According to DFT-r2SCAN, the (1 0 0) surface of ZrSnS4 (zirconium tin sulfide) (No. 4) (film thickness 18.7 Å) has a mean distance to the nearest neighbour of 2.470 Å, a distance between the film's outermost nuclei of 18.39 Å and a shortest distance between two atoms of 2.415 Å.